{"compound": "W2TeCrO12", "space_group": "Pm", "method": "PET-MAD-S 1.6 (machine-learned potential)", "remark": "doubtful: the cell and its end members may not have kept one structure", "W3CrO12–Te3CrO12 mixing energy (Pmm2 endmembers as reference) [meV/atom]": -7.967}